Computed values

Compound & Symmetry & Theory & Result \\
\hline
Be2SnGeAs4 & P2221 & r²SCAN+rVV10 & crystal density 5.08 g cm⁻³; formation energy with respect to competing phases 13 meV per atom; E_coh per atom 3.68 eV/atom \\
AlP2O6NH3F & P3 & r2SCAN meta-GGA & net magnetic moment μ 0.00 μB per atom \\
BiVO4 & I41/acd & DFT (PBEsol) & formation energy -1.99 eV/atom \\
trigonal Al₂WO₆(101̄0) & P321 & r2SCAN meta-GGA & surface formation energy 1.37 J/m² \\